First-principles data

formula & symmetry & case & method & remark & ΔEf [eV] \\
\hline
Hf3MoC4 & R-3m & neutral C vacancy (next to 3 Hf and 3 Mo), 32-atom cell, from the pure elements & MACE-MPA-0 (machine-learned potential) & - & 0.07 \\
Ti5SiN8 & I-4 & neutral N self-interstitial, 28-atom supercell, elemental reference states & revTPSS & doubtful: it includes the strain energy of another functional's geometry & 1.90 \\